{"formula": "Zr3O3N2", "sg": "Cm", "case": "Al dopant on a Zr site, site 2a at 0.72 0 0.87", "xc": "r2SCAN with HSE06 band edges", "remark": "further charges may be stable", "(0/-1) level relative to the valence band maximum [eV]": 0.45, "(0/-1) level's depth below the conduction band minimum [eV]": 3.43}
{"formula": "Bi2Ge3O9", "sg": "P63/m", "case": "interstitial H", "xc": "HSE06", "(+1/-1) level relative to the valence band maximum [eV]": 3.45, "(+1/-1) level's depth below the conduction band minimum [eV]": 1.08}
{"formula": "Ca2B6O11", "sg": "P21/c", "case": "Si on B's site, site 4e at 0.01 0.25 0.99", "xc": "DD-RSH-CAM", "(+1/-1) level relative to the valence band maximum [eV]": 7.05, "(+1/-1) level's depth below the conduction band minimum [eV]": 2.90}
{"formula": "ordered Cd0.75Zn0.25O", "sg": "Pmn21", "case": "Zn self-interstitial", "xc": "HSE06", "remark": "further charges may be stable", "(+2/+1) level relative to the valence band maximum [eV]": 1.26, "(+2/+1) level's depth below the conduction band minimum [eV]": 0.05, "(+1/0) level relative to the valence band maximum [eV]": 1.29, "(+1/0) level's depth below the conduction band minimum [eV]": 0.01}
{"formula": "barium hexafluoroplumbate", "sg": "R-3", "case": "S dopant on a F site", "xc": "HSE06", "remark": "further charges may be stable", "(+3/+2) level relative to the valence band maximum [eV]": 2.81, "(+3/+2) level's depth below the conduction band minimum [eV]": 2.55, "(+2/+1) level relative to the valence band maximum [eV]": 3.17, "(+2/+1) level's depth below the conduction band minimum [eV]": 2.19, "(+1/0) level relative to the valence band maximum [eV]": 3.64, "(+1/0) level's depth below the conduction band minimum [eV]": 1.73}
{"formula": "4H-silicon carbide", "case": "vacancy-vacancy pair (V_Si–V_Si)", "xc": "r2SCAN", "remark": "v_Si–v_Si(0) can rearrange into a lower defect; v_Si–v_Si(-1) can rearrange into a lower defect; the host may rearrange around v_Si–v_Si(-1)", "(0/-1) level relative to the valence band maximum [eV]": 1.24}
{"formula": "wurtzite gallium(III) nitride", "case": "Si dopant on a N site", "xc": "HSE06", "(+3/+1) level relative to the valence band maximum [eV]": 0.87, "(+3/+1) level's depth below the conduction band minimum [eV]": 2.33, "(+1/0) level relative to the valence band maximum [eV]": 1.26, "(+1/0) level's depth below the conduction band minimum [eV]": 1.94, "(0/-1) level relative to the valence band maximum [eV]": 1.80, "(0/-1) level's depth below the conduction band minimum [eV]": 1.39, "expt.": "GaN (P63mc): defect level below the conduction band = 0.02 eV (for Si, donor, activation energy, Hall effect), defect level below the conduction band = 33 meV (for Si, donor, approximate), defect level above the valence band = 0.19 eV (for Si, acceptor)"}
{"formula": "Bi4Cu4S9", "sg": "Pnma", "case": "Cl on S's site, site 4c at 0.03 0.25 0.88", "xc": "HSE06", "(+1/-1) level relative to the valence band maximum [eV]": 1.32, "(+1/-1) level's depth below the conduction band minimum [eV]": 0.22}
{"formula": "ordered Hf0.5Zr0.5O2", "sg": "Pc", "case": "Y dopant on a Zr site, an ordered alloy", "xc": "HSE06", "(0/-1) level relative to the valence band maximum [eV]": 0.58, "(0/-1) level's depth below the conduction band minimum [eV]": 5.00}
{"formula": "lanthanum copper oxyselenide", "sg": "P4/nmm", "case": "O monovacancy", "xc": "DD-RSH-CAM", "remark": "further charges may be stable", "(+2/+1) level relative to the valence band maximum [eV]": 1.16, "(+2/+1) level's depth below the conduction band minimum [eV]": 2.13, "(+1/0) level relative to the valence band maximum [eV]": 2.19, "(+1/0) level's depth below the conduction band minimum [eV]": 1.10}
{"formula": "lithium hydrazinium fluoroberyllate", "sg": "Pna21", "case": "S dopant on a F site, site 4a at 0.2 0.89 0.8", "xc": "DD-RSH-CAM", "remark": "further charges may be stable", "(+1/-1) level relative to the valence band maximum [eV]": 5.48, "(+1/-1) level's depth below the conduction band minimum [eV]": 5.70}
{"formula": "LiGeBO4", "sg": "I-4", "case": "Li monovacancy", "xc": "r2SCAN with HSE06 band edges", "remark": "further charges may be stable", "(0/-1) level relative to the valence band maximum [eV]": 1.90, "(0/-1) level's depth below the conduction band minimum [eV]": 4.89}
{"formula": "La2SiO5", "sg": "P21/c", "case": "O vacancy, site 4e at 0.11 0.13 0.95", "xc": "DD-RSH-CAM", "(+2/+1) level relative to the valence band maximum [eV]": 4.63, "(+2/+1) level's depth below the conduction band minimum [eV]": 3.08, "(+1/0) level relative to the valence band maximum [eV]": 5.82, "(+1/0) level's depth below the conduction band minimum [eV]": 1.88, "(0/-1) level relative to the valence band maximum [eV]": 6.75, "(0/-1) level's depth below the conduction band minimum [eV]": 0.96}
{"formula": "ZnBeSi2P4", "sg": "I-4", "case": "Zn monovacancy", "xc": "DD-RSH-CAM", "(+2/-1) level relative to the valence band maximum [eV]": 0.48, "(+2/-1) level's depth below the conduction band minimum [eV]": 1.53, "(-1/-2) level relative to the valence band maximum [eV]": 1.03, "(-1/-2) level's depth below the conduction band minimum [eV]": 0.98}
{"formula": "SbOF3", "sg": "P-1", "case": "H interstitial defect", "xc": "DD-RSH-CAM", "(+1/-1) level relative to the valence band maximum [eV]": 6.24, "(+1/-1) level's depth below the conduction band minimum [eV]": 2.27}
{"formula": "WMg3N4", "sg": "Pmn21", "case": "Mg on the W site", "xc": "HSE06", "(-3/-4) level relative to the valence band maximum [eV]": 3.97, "(-3/-4) level's depth below the conduction band minimum [eV]": 0.86}